4H-SiC (space group P6₃mc) in which In replaces 2.78% of the C atoms (1.3×10²¹ cm⁻³), periodic neutral impurity centers of 3m symmetry, hexagonal site with a first shell of 4 Si, pristine r2SCAN lattice vectors, non-SOC calculation; TASK on r2SCAN geometries (remark: not checked against measurements; another form is close in energy, and other methods may prefer it); In contribution to the conduction band minimum 7.5 %; CB edge exchange splitting (minority spin minus majority spin) 0.024 eV
4H-SiC (space group P6₃mc) in which In replaces 2.08% of the C atoms (1.0×10²¹ cm⁻³), periodic neutral impurity centers of 3m symmetry, hexagonal site with a first shell of 4 Si, pristine r2SCAN lattice vectors, non-SOC calculation; DFT-r2SCAN (remark: not checked against measurements; another form is close in energy, and other methods may prefer it); In contribution to the conduction band minimum 3.8 %; CB edge exchange splitting (minority spin minus majority spin) 0.015 eV
3C-SiC (F-43m) with In on 0.926% of the C sites (4.5×10²⁰ cm⁻³), periodic array of neutral dopants, at the undoped r2SCAN lattice, no spin-orbit coupling; DFT-r2SCAN (remark: not checked against measurements); In contribution to the conduction band minimum 1.8 %; CB edge exchange splitting (minority spin minus majority spin) 0.006 eV
In-doped 3C-SiC (F-43m, 7.6×10²⁰ cm⁻³, 1.56% of C sites substituted), neutral dopants on a regular lattice, r2SCAN cell of the dopant-free crystal, SOC off; LAK on r2SCAN geometries (remark: not checked against measurements); In contribution to the conduction band minimum 2.4 %; CB edge exchange splitting (minority spin minus majority spin) 0.009 eV